DFT results

| compound | symmetry | method | result |
|---|---|---|---|
| BaAg2SnTe3Se | P1 | r2SCAN+rVV10 | effective hole mass 11° away from the [011] direction 0.26 m₀; effective hole mass along a direction tilted 16° from the normal to the b–c plane 0.62 m₀; effective hole mass 15° away from the [1−11] direction 1.1 m₀ |
| Cu2O8Ti3 | C2/m | DFT-r2SCAN | hole eff. mass (23° from c) 3.1 m₀; effective hole mass along a direction tilted 23° from the normal to the b–c plane 8.5 m₀; hole eff. mass (b direction) 20 m₀ |